Calculated properties

Formula; Space group; Theory; Remark; Conduction-band effective mass [m0]
In3TeS2; No. 12; PBEsol+D3(BJ); -; 0.10
Ba4Ag2AsP; No. 10; PBEsol; doubtful; 0.28